PbNiRhMn (space group F$\bar{4}$3m, #216)
functional: RPBE
net magnetization: 1.15 μB per atom

Ga$_2$Co (space group P4/mmm, #123), lattice fixed to that of AgGa$_2$
functional: PBE
net magnetization: 0.15 μB per atom